DFT results

crystal & space group & system & functional & remark & result \\
\hline
hexagonal Hf (hafnium metal) & P6$_3$/mmc, no. 194 & cobalt impurity atoms dissolved & PBEsol on r²SCAN geometries & the same calculation in r2SCAN missed its lab check; this route is in doubt & equilibrium activation energy of diffusion as an interstitial, from its most stable site 0.52 eV \\
gaseous MoO2Cl(NMe2) & - & name: chloro(dimethylamido)dioxomolybdenum & ωB97M-V//ωB97X-D3(BJ) & not checked against measurements & vertical ionization energy 9.64 eV; adiabatic ionization energy 9.08 eV; vertical electron affinity 0.81 eV; adiabatic electron affinity 1.80 eV; anion vertical detachment energy 2.78 eV \\